Computed values

Formula & Case & Method & Remark & Average polar shift of Ti in the a direction [Å] & Average b-axis polar displacement of titanium atoms [Å] & avg. Ti polar shift ∥ c [Å] & Ionic polarization P$_{ion}$ (nominal charges) [μC/cm²] \\
\hline
Sn-substituted perovskite BaTiO$_3$ (5 Sn on Ti sites per 8 formula units) & one quasi-random cell, stress-free, space group Amm2, pseudocubic axes a ≤ b ≤ c & DFT-LDA & not checked against measurements; includes local shifts around the defects & 0.000 & 0.083 & 0.083 & 7.2 \\